Simulation summary

* ordered ZnGa0.5Al1.5O4 [P1]: GGA-PBEsol theoretical maximum gap around the Fermi energy 2.281 eV, theoretical E_gap (HOMO-LUMO) 2.281 eV
* lutetium fluoride [P-3m1], (10-10)-oriented surface, slab thickness = 6.7 Å: GGA-PBE surface formation energy 0.27 J m-2